crystal  space group  case  theory  remark  result  measured
Bi2 Sb2 Te3  R-3m, No. 166  -  DFT-HSE06  -  calculated energy gap 0.00 eV  -
Ag8 In7 Se8 Tc1 Te8  C2, No. 5  (24-1) surface plane  r2SCAN+rVV10  -  surface energy σ 0.46 J m-2  -
antiperovskite Y3SnC  -  (110) surface plane  r2SCAN+rVV10  -  WF 2.71 eV  -
Cu1 Ga7 O28 Si8  P1, No. 1  -  DFT-r2SCAN  -  ρ 4.22 g/cm3; formation energy with respect to competing phases 55 meV per atom; cohesive energy E_c 5.66 eV atom⁻¹  -
Fe1 Ru16 Si15  Fm-3m, No. 225  -  DFT-r2SCAN  -  bulk modulus K 279 GPa  -
I1 S1 Y1  Pmmn, No. 59  -  DFT-HSE06  -  calculated energy gap 3.38 eV  -
La1 Mg4 Sr3  P4/mmm, No. 123  -  DFT-r2SCAN  -  volume 35.5 Å^3/atom  -
AgMg2InS4  Pmn21  -  r2SCAN+rVV10  -  volume 23.4 Å^3/atom  -
Bi2 O9 Si3  P6_3/m, No. 176  -  r2SCANh  -  magnetization M 0.00 μ_B/atom  -
Cs1 K1 O3 Sn2  R-3m, No. 166  -  HSE06+D3  -  calculated energy gap 1.65 eV  -
TeO3  R-3c  -  DFT-r2SCAN  -  ρ 6.36 g/cm3; formation energy with respect to competing phases -58 meV per atom; cohesive energy E_c 3.63 eV atom⁻¹  density = 5.07 g/cm³
O7 Sc5  C2/m, No. 12  -  DFT-r2SCAN  -  ρ 4.27 g/cm3; formation energy with respect to competing phases 57 meV per atom; cohesive energy E_c 7.03 eV atom⁻¹; N(E_F) 0.12 per eV per atom  -
ε-W2C  -  isolated Ag impurity  DFT-r2SCAN  -  solution energy of Ag 2.41 eV; heat of solution of silver at its solubility limit 2.41 eV; misfit volume of Ag 3.2 Å³  -
CaYCuSe3  Cmcm  (011) surface  DFT-r2SCAN  -  valence band maximum below the vacuum level 4.90 eV  -
Ge2 Te3  R-3m, No. 166  (0001) surface plane  r2SCAN+rVV10  -  surface energy σ 0.19 J m-2  -
Lu3 Pd1  Pnma, No. 62  -  DFT-r2SCAN  -  volume 25.8 Å^3/atom  -
tetragonal TlInSe2  I4/mcm, No. 140  -  DFT-HSE06  -  calculated smallest direct gap 1.10 eV; calculated SOC-corrected band gap 0.89 eV  smallest direct gap = 1.36 eV (TlSe type, single crystal, forbidden direct transition, extrapolated to zero pressure, optical absorption), band gap = 1.1 eV
In1 Te3  P2_1/m, No. 11  -  DFT-r2SCAN  -  volume 31.7 Å^3/atom  -
Ba3Nb5O15  P4/mbm  -  DFT-r2SCAN  -  crystal elongation from the Wulff construction 1; flatness of the equilibrium crystal shape 1.054; surface energy weighted by Wulff facet area fractions 1.06 J m-2; formation energy ΔE_f for a 5 nm crystallite -3.003 eV atom⁻¹; sphericity of the Wulff shape 0.93  -
Au3 In20 Mo1 Se32  Cm, No. 8  -  r2SCAN+rVV10  -  calculated energy gap 0.37 eV  -
Cr5Si3  I4/mcm  -  DFT-PBEsol  -  mean energy for a set of vacant lattice sites 1.54 eV  -
Br6 Cs1 V2  P-31m, No. 162  -  r2SCAN+rVV10  -  formation energy -1.40 eV atom⁻¹  -
Cu1 Mg1 O2  Cmme, No. 67  -  r2SCAN+rVV10  -  magnetization M 0.00 μ_B/atom  -
In1 S2 Sb1  R-3m, No. 166  -  r2SCAN+rVV10  -  modulus of rigidity 19 GPa; Young modulus 52 GPa  -
Mg2 Ni3 P1  R-3m, No. 166  (0001) surface plane  RPBE  -  RPBE molecular adsorption energy of N2 -0.13 eV  -
Cr8 Ru1  I4/mmm, No. 139  -  DFT-r2SCAN  -  volume 13.0 Å^3/atom  -
Sn1 Ta1  Immm, No. 71  (110) surface plane  DFT-r2SCAN  -  surface energy σ 0.75 J m-2  -
TiCoNi2  Cmcm  -  DFT-r2SCAN  -  maximum on-site magnetic moment 1.25 μB; μ_0M_s 0.25 T; Fermi-level spin polarization magnitude 69 %; magnetic energy difference ΔE = E_other − E_FM (lowest-energy other order) 67 meV per magnetic atom  -
ZrRh2Cu  P4/mmm  -  DFT-r2SCAN  -  ρ 10.14 g/cm3; formation energy with respect to competing phases -31 meV per atom; cohesive energy E_c 5.75 eV atom⁻¹; N(E_F) 0.71 per eV per atom  -
Co7 Ga16 Ti6  I4/mmm, No. 139  (112) surface plane  DFT-r2SCAN  -  surface energy σ 1.50 J m-2  -
Ir1 O3  R-3c, No. 167  C_i defect  DFT-r2SCAN  with the framework broken  binding energy E_b of one inserted C atom 2.97 eV  -
Nb1 Ta6 W3  P4/mmm, No. 123  (110) surface plane  DFT-r2SCAN  -  WF 4.81 eV  -